Simulation summary

At the DFT-r2SCAN level, Cu at the (11-21)[1-100] symmetric tilt grain boundary in hcp Ru (substituting for Ru, 2.39 solute atoms per nm²) shows a shortest Cu–Ru interatomic distance of 2.52 Å, a Bader partial charge on the Cu solute of 0.07 e and a change in grain boundary normal expansion with respect to the clean boundary of -0.03 Å.